LDA run on orthorhombic Al2BiSbO8 in Cmmm finished: aggregate shear-wave velocity VS = 4.078 km s⁻¹, elastic Debye temperature θD = 618.2 K